Calculated properties

Q: What does MACE-MPA-0 (machine-learned potential) give for a neutral Zr vacancy in Zr3Ni4Si2 in P31m (27-atom cell, from the pure elements)?
A: The formation enthalpy is 3.6 eV.

Q: What does r2SCAN meta-GGA give for a (10-10) slab of AlCu5 (about 8 Å thick ({11-20} on the underlying hexagonal axes), with Co for the outermost Cu)?
A: The vacuum work function is 4.4 eV.

Q: What does HSE06 hybrid DFT give for Si substituting for Sn in Ag2ZnSnS4 in I-42m (1 in 4)?
A: The computed largest gap near EF is 1.625 eV and the computed HOMO-LUMO gap is 1.625 eV.

Task: estimate the r2SCAN meta-GGA result for a Hg_i^{0} center in orthorhombic HgNa2Br4 in Cmmm (28-atom cell).
Answer: computed largest gap near EF 1.830 eV and computed HOMO-LUMO gap 0.852 eV